Computed values

baddeleyite (ZrO2), substitutional calcium on the zirconium site complexed with substitutional hafnium on the zirconium site (Ca_{Zr}–Hf_{Zr}), charge -2, atom: Hf with 7 O at 2.07 to 2.23 Å, part of the defect
functional: PBEsol ΔSCF on r²SCAN geometries
remark: such values missed their lab check, which had only other elements; the frozen core may make Hf's shifts 10 to 20% too large
Hf 4f core-level binding energy shift relative to substitutional Hf on the Zr site in charge state 0: -0.33 eV

amorphous multicomponent oxide with In, Ga and Zn cations in a mole ratio of 2:1:3, O atom (bonded to 2 In and 2 Zn at 2.00 to 2.26 Å), quenched, defect-free, sample ID 4
functional: HSE06 on r²SCAN geometries
remark: such values missed their lab check; a learned potential made the glass
C_Q(¹⁷O): 2.45 MHz

F-terminated Si0.5Ge0.5(100)-(2×1) with one F per dimer atom, etch step (*Ge)(*Si)(*SiF)GeF + HF(g) → (*Si)(*SiF)GeF2 + *GeH (HF breaking the Ge-Ge back bond), at the Ge initially bonded to F (1.75 Å), Si (2.40 Å), Si (2.47 Å) and Ge (2.43 Å), breaking its 2.43 Å bond, 1.22 nm² cell
functional: HSE06-D3(BJ)//r²SCAN+rVV10
remark: r2SCAN+rVV10 missed its lab check on barriers; one random arrangement of the alloy
Ea (from the adsorbed state): 1.91 eV
barrier height relative to the separated reactants: 1.45 eV
reverse activation barrier: 1.02 eV

ALD surface step Ni(CH2CHCH2)2* + H* → Ni(CH2CHCH2)* + CH3CHCH2* on the Ni-terminated δ-Ni2Si(100) slab (b < a < c convention)
functional: optB88-vdW//rev-vdW-DF2
remark: this method puts whole depositions too far uphill
ΔEr (each adsorbed species calculated separately): -0.64 eV

gas-phase dissociative electron attachment e⁻ + Ru(acac)2(cod) → Ru(acac)(cod) + acac⁻, acac: acetylacetonato, cod: 1,5-cyclooctadiene
functional: r²SCAN-D4//ωB97X-D3(BJ)
remark: not checked against measurements
0 K thermochemical limit for the reaction: 0.27 eV

amorphous In-Zn-O with In:Zn = 1:1, nearest metal to an H on metal at an O vacancy holding one H (charge +1)
functional: LAK ΔSCF on r²SCAN geometries
remark: not checked against measurements; a learned potential made the glass; without the cell's charged background, about 0.2 eV higher per unit of positive charge; some sites include a lasting rearrangement of the glass
In 3d BE shift vs. the defect-free film's In mean (average of 7 In sites): 0.13 eV
In 3d BE shift vs. the defect-free film's In mean (lowest of 7 In sites): -0.12 eV
In 3d chemical shift with respect to the average In 3d binding energy in the defect-free film, highest of 7 sites where that atom is indium: 0.65 eV
In 3d XPS binding energy shift from the indium average of the defect-free film, mean of the 4 sites coordinated to 4 O and 1 H: 0.28 eV
In 3d XPS binding energy shift from the indium average of the defect-free film, mean of the 3 sites coordinated to 5 O and 1 H: -0.08 eV

hydrogenated amorphous silicon carbonitride (SiCN:H) with 21% H (modelled as Si46N32C26H28), reaction Si-C + H2 → Si-H + H-C of one molecule with one Si-C bond, mean over 3 typical bonds
functional: rev-vdW-DF2 on r²SCAN+rVV10 geometries
remark: barely checked against measurements; the glass is a bond-switching model; this glass's gap and easiest reactions may be those of defects; probably about 0.2 eV too low, to judge by coupled cluster on molecules
ΔE‡ (relative to the separated gas molecule and glass): 2.74 eV
barrier to reaction from the molecule's energetically most favourable state beside the bond: 2.65 eV

cubic Y2O3 [Ia-3], Al on Y's site next to Si on Y's site, charge +1, C1 symmetry, local vibrational mode: the 2nd highest of 5, mainly a stretch of O-Si
functional: r2SCAN
normalized kinetic energy distribution (KED) weight in the mode for a neighboring O atom 1.69 Å away from the defect's Si: 0.61
fraction of the mode's kinetic energy localized on the defect's Si atom: 0.33
angle between ⟨111⟩ and the displacement of the defect Si atom: 2 °

SnF4(001) facet, reaction Sn(HCOO)3* + F* + HCOOH(g) → Sn(HCOO)4* + HF(g) at a top Sn atom (originally bonded to 6 F), 1.65 nm² surface cell
functional: RPBE//r²SCAN+rVV10
remark: not checked against measurements; a state may be metastable
ligand uptake energy (negative = exothermic): 0.08 eV

interstitial H in amorphous In-Al-Zn oxide (In:Al:Zn = 3:1:2), 154-atom sample no. 2
functional: HSE06 (relaxed in HSE06)
remark: a learned potential made the glass; not checked against measurements; the RPA puts such levels lower in energy
charge transition level ε(+1/-1) below the CBM using the lowest-energy site of each charge state (-1 state restricted to the hydride): -0.90 eV
EC − ε(+1/-1) with each charge state at its lowest-energy site: -0.48 eV

transition state of the gas-phase abstraction Rh(EtCp)(CO)2 + Br → Rh(cyclo[C(CHCH3)CHCHCHCH])(CO)2 + HBr, reaction path with 2S+1 = 2
functional: ωB97X-D3(BJ)
r(C–H) for the bond being broken: 1.42 Å
MBO of the breaking C–H bond: 0.41
r(Br–H) for the bond being formed: 1.62 Å
Br–H Mayer bond order (forming bond): 0.60

threefold-coordinated Ge atom with one dangling bond and three Ge neighbours, near the interface between Al2O3 and Ge(001), 0.7 Å into the Ge from interface 1, the upper (001) face of Ge against Al2O3, total charge 0, reaction: Ge-H → bare Ge + H on a nearby anion
functional: RPBE + transition-state theory with a kT/h prefactor
remark: one path at one site in one model; not checked against measurements
log10 of the reverse-reaction rate per second with zero-point vibrational energy correction, 125 °C: -1.5
log10 of the reverse-reaction rate per second with zero-point vibrational energy correction, 400 °C: 4.6

Sb/Zn(0001) (single adatom, B step, triangular microfacet)
functional: transition-state theory on RPBE with r²SCAN+rVV10's prefactor
remark: the same calculation in r2SCAN+rVV10 missed its lab check on barriers; only a scale, as the barrier is under 3 kT
terrace diffusion hop rate per path at 100 °C: 1.6e+11 s⁻¹
terrace diffusion hop rate per path at 250 °C: 3.3e+11 s⁻¹
terrace diffusion hop rate per path at 400 °C: 4.9e+11 s⁻¹

unpassivated clean GaAs(110) surface, reaction SiH4(g) → SiH3* + H* (dissociative adsorption; SiH3 goes to the As atom and H to the Ga atom) at two top atoms that face each other across a trough (bare Ga and bare As), 1.35 nm² surface cell
functional: RPBE//r²SCAN+rVV10
remark: not checked against measurements
adsorption energy before reaction (negative if bound): 0.15 eV
energy of the product relative to the separated reactants: 0.37 eV

bare Mo(110) surface, band of the rock of CH3 bonded to C (4 modes per cell) at the reacting site after the step Ru(dmbd)(CO)3 → Ru(dmbd)(CO)2* + CO* (dmbd = 2,3-dimethylbutadiene), cell area 1.1 nm²
functional: r²SCAN+rVV10
remark: such values missed their lab check in r2SCAN+rVV10; the product may have lower forms
position of the band's lowest-lying mode in the harmonic approximation: 1000 cm-1
maximum harmonic wavenumber among the band's modes: 1044 cm-1

Si–O bond cleavage in Si(OSiH3)(OH)F-OSiH3 (SiO2 cluster model) by HF2⁻ and NH4⁺ in aqueous solution, 1 M pre-complexed etchant, +3 explicit H2O, associative route
functional: LC-ωPBE-D3(BJ)/SMD//B3LYP-D4
remark: this method missed its lab check; in ωB97M-V/SMD it lies below a neighboring minimum, so is no barrier from that side
ΔG_TS1 relative to the sum of the isolated reactants (Si–F bond making, T = 25 °C): 31.6 kJ mol⁻¹